clean GaAs(001)-c(4×4)β, reaction P2(g) → P2* (adsorption of a growth species), 1.28 nm² cell by HSE06-D3(BJ)//r2SCAN+rVV10 (remark: not checked against measurements; a bond of the slab itself opens; includes a rearrangement of the surface) => adsorption energy (negative values indicate binding) -1.09 eV
AlN(0001̄)-(2×2)-Al_ad, clean surface, reaction GaCH3(g) → GaCH3* (adsorption of a growth species), 1.00 nm² cell by RPBE//r2SCAN+rVV10 (remark: not checked against measurements) => adsorption energy (negative values indicate binding) -1.67 eV
AlCl₃ on unterminated Si(111)-(2×2) adatom/rest-atom surface, coverage 0.65 per nm², intact by ωB97M-V//r2SCAN+rVV10 (remark: the same calculation in r2SCAN+rVV10 missed its lab check) => E_ads (vs. ½ Al₂Cl₆) -1.41 eV
Ne-graphene system (single atom, defect-free sheet, no substrate) by rev-vdW-DF2 on r2SCAN+rVV10 geometries (remark: r2SCAN+rVV10 missed its lab check on the few such cases measured) => E_ads (physisorption, negative = bound) -0.038 eV